First-principles data

formula	space group	case	theory	result	measured
CoCuAl	Imma	at 12 GPa	PBEsol	lattice parameter a 4.502 angstrom; b-axis length 4.617 angstrom; cell parameter along the c axis 6.603 angstrom; mass per unit volume 7.233 g/cm^3; average nearest-neighbour interatomic distance 2.410 angstrom	-
ordered Ba0.5Sr0.5TiO3	P4/mmm	+1.5% biaxial strain parallel to (001)	PBEsol	lattice parameter a 5.660 angstrom; cell parameter along the c axis 3.901 angstrom; mass per unit volume 5.537 g/cm^3; average nearest-neighbour interatomic distance 2.140 angstrom; distance from oxygen to the closest atom in its first coordination shell 1.951 angstrom; longest O bond length in the first coordination shell 2.001 angstrom	-
Ge5SiN8	F-43m	+2% biaxial strain in the (111) plane	PBE	lattice parameter a 8.319 angstrom; mass per unit volume 5.808 g/cm^3; average nearest-neighbour interatomic distance 1.919 angstrom; distance from nitrogen to the closest atom in its first coordination shell 1.825 angstrom; longest N bond length in the first coordination shell 2.055 angstrom; lattice strain perpendicular to the (111) planes -0.547 %	-
ordered MoS1.25Se0.25Te0.5	P3m1	1 GPa	PBE+D3(BJ)	lattice parameter a 3.237 angstrom; cell parameter along the c axis 24.70 angstrom; mass per unit volume 6.505 g/cm^3; average nearest-neighbour interatomic distance 2.464 angstrom; distance from selenium to the closest atom in its first coordination shell 2.524 angstrom; longest Se bond length in the first coordination shell 2.524 angstrom	-
Cd3Zn3Se2Te4	P3m1	+3% uniaxial strain along [1-100]	PBE	lattice parameter a 4.499 angstrom; cell parameter along the c axis 21.55 angstrom; mass per unit volume 5.394 g/cm^3; average nearest-neighbour interatomic distance 2.648 angstrom; distance from tellurium to the closest atom in its first coordination shell 2.659 angstrom; longest Te bond length in the first coordination shell 2.848 angstrom	-
ordered W0.6Mo0.4	Fmmm	+2% biaxial strain parallel to (001)	PBEsol	lattice parameter a 3.209 angstrom; b-axis length 4.538 angstrom; cell parameter along the c axis 21.89 angstrom; mass per unit volume 15.49 g/cm^3; average nearest-neighbour interatomic distance 2.710 angstrom; distance from tungsten to the closest atom in its first coordination shell 2.711 angstrom	-
NiAl4	C2/m	-	LDA	lattice parameter a 9.571 angstrom; b-axis length 2.724 angstrom; cell parameter along the c axis 6.683 angstrom; mass per unit volume 3.878 g/cm^3; average nearest-neighbour interatomic distance 2.487 angstrom; angle β between the conventional lattice vectors a and c 125.0 degrees	-
TaWSe4	P-3m1	+1% biaxial strain parallel to (0001)	r2SCAN+D3(BJ)	lattice parameter a 3.410 angstrom; cell parameter along the c axis 25.88 angstrom; mass per unit volume 8.677 g/cm^3; average nearest-neighbour interatomic distance 2.569 angstrom; distance from tungsten to the closest atom in its first coordination shell 2.553 angstrom; longest W bond length in the first coordination shell 2.554 angstrom	unstrained W0.50Ta0.50Se2 (alloy, CdCl2 type, R-3m): density = 8.999 g/cm³ (powder, X-ray density)
ordered Cd0.5Zn0.5Se0.5Te0.5	Pmm2	-	PBE	lattice parameter a 4.340 angstrom; b-axis length 4.388 angstrom; cell parameter along the c axis 6.218 angstrom; mass per unit volume 5.391 g/cm^3; average nearest-neighbour interatomic distance 2.612 angstrom; distance from zinc to the closest atom in its first coordination shell 2.546 angstrom	-
Ag2MnGe2O6	Fdd2	-	PBE+U	lattice parameter a 8.184 angstrom; b-axis length 22.25 angstrom; cell parameter along the c axis 7.659 angstrom	-
Fe3Co2Ni	Cmmm	-	PBE	lattice parameter a 3.896 angstrom; b-axis length 11.70 angstrom; cell parameter along the c axis 3.022 angstrom; mass per unit volume 8.299 g/cm^3; average nearest-neighbour interatomic distance 2.455 angstrom; distance from nickel to the closest atom in its first coordination shell 2.465 angstrom	-
Ta2W2C3N	Fmm2	-3% biaxial strain in the (001) plane	PBE	lattice parameter a 5.563 angstrom; b-axis length 5.748 angstrom; cell parameter along the c axis 10.47 angstrom; mass per unit volume 15.47 g/cm^3; average nearest-neighbour interatomic distance 2.176 angstrom; distance from nitrogen to the closest atom in its first coordination shell 2.188 angstrom	-
Al3PAsSb	P3m1	-	r2SCAN	lattice parameter a 4.080 angstrom; cell parameter along the c axis 10.04 angstrom; mass per unit volume 3.541 g/cm^3; average nearest-neighbour interatomic distance 2.450 angstrom	-
Se	P3_121	-	PBE+D3(BJ)	lattice parameter a 4.060 angstrom; cell parameter along the c axis 5.135 angstrom; mass per unit volume 5.368 g/cm^3; average nearest-neighbour interatomic distance 2.445 angstrom; shortest interatomic distance involving Se 2.445 angstrom	a = 4.364 Å (300 K), density = 4.79 g/cm³ (metallic, 298 K)
InBN2	Cm	under uniaxial strain of +2% in the [010] direction	r2SCAN	lattice parameter a 12.93 angstrom; b-axis length 2.832 angstrom; cell parameter along the c axis 5.301 angstrom; mass per unit volume 5.553 g/cm^3; average nearest-neighbour interatomic distance 1.654 angstrom; distance from nitrogen to the closest atom in its first coordination shell 1.468 angstrom	-
cubic SrTiO3	-	2 GPa	PBEsol	lattice parameter a 3.882 angstrom; mass per unit volume 5.207 g/cm^3; average nearest-neighbour interatomic distance 2.102 angstrom; distance from titanium to the closest atom in its first coordination shell 1.941 angstrom; longest Ti bond length in the first coordination shell 1.941 angstrom; ΔV/V -1.045 %	SrTiO3 (Pm-3m) at ambient pressure: density = 5110 kg/m³ (298 K); SrTiO3 (cubic, Pm-3m) at ambient pressure: a = 3.9 Å
FeCoNi2	Pmm2	+1.2% biaxial strain parallel to (100)	PBEsol	lattice parameter a 3.425 angstrom; b-axis length 3.550 angstrom; cell parameter along the c axis 10.53 angstrom; mass per unit volume 9.034 g/cm^3; average nearest-neighbour interatomic distance 2.445 angstrom; distance from nickel to the closest atom in its first coordination shell 2.446 angstrom	-
Hf4Zr2C3N3	Cm	-	PBE	lattice parameter a 16.97 angstrom; b-axis length 3.270 angstrom; cell parameter along the c axis 5.664 angstrom; mass per unit volume 10.92 g/cm^3; average nearest-neighbour interatomic distance 2.278 angstrom; angle β between the conventional lattice vectors a and c 109.5 degrees	-
cubic perovskite BaMoO3	Pm-3m	5 GPa	PBE	lattice parameter a 4.024 angstrom; mass per unit volume 7.167 g/cm^3; average nearest-neighbour interatomic distance 2.179 angstrom; distance from molybdenum to the closest atom in its first coordination shell 2.012 angstrom; longest Mo bond length in the first coordination shell 2.012 angstrom; ΔV/V -2.624 %	BaMoO3 (cubic perovskite, Pm-3m) at ambient pressure: density = 7.08 g/cm³ (theoretical density); BaMoO3 (perovskite type, Pm-3m) at ambient pressure: a = 4.04 Å
Sr5Sb3O12	P-1	-1.6% uniaxial strain along [010]	PBE	lattice parameter a 5.936 angstrom; b-axis length 5.892 angstrom; cell parameter along the c axis 8.419 angstrom; mass per unit volume 5.614 g/cm^3; average nearest-neighbour interatomic distance 2.142 angstrom; distance from strontium to the closest atom in its first coordination shell 2.378 angstrom	-
Lu4Ag2LiCuS8	Cm	-0.75% biaxial strain parallel to (001)	PBEsol	lattice parameter a 12.55 angstrom; b-axis length 7.653 angstrom; cell parameter along the c axis 9.195 angstrom; mass per unit volume 6.377 g/cm^3; average nearest-neighbour interatomic distance 2.415 angstrom; distance from silver to the closest atom in its first coordination shell 2.413 angstrom	-
PdPb2	I4/mcm	-	PBEsol	lattice parameter a 6.877 angstrom; cell parameter along the c axis 5.815 angstrom; mass per unit volume 12.58 g/cm^3; average nearest-neighbour interatomic distance 2.941 angstrom; distance from palladium to the closest atom in its first coordination shell 2.908 angstrom; longest Pd bond length in the first coordination shell 2.957 angstrom	a = 6.849, c = 5.833 Å (CuAl2 type, X-ray diffraction)
Ti3MoS7Se	P3m1	under uniaxial strain of +1.2% in the [11-20] direction	PBE+D3(BJ)	lattice parameter a 3.275 angstrom; cell parameter along the c axis 23.62 angstrom; mass per unit volume 4.078 g/cm^3; average nearest-neighbour interatomic distance 2.424 angstrom; distance from sulfur to the closest atom in its first coordination shell 2.385 angstrom; longest S bond length in the first coordination shell 2.436 angstrom	-
TiTaSi4	F222	-2% biaxial strain parallel to (010)	r2SCAN	lattice parameter a 4.692 angstrom; b-axis length 8.353 angstrom; cell parameter along the c axis 8.417 angstrom; mass per unit volume 6.870 g/cm^3; average nearest-neighbour interatomic distance 2.488 angstrom; distance from silicon to the closest atom in its first coordination shell 2.466 angstrom	-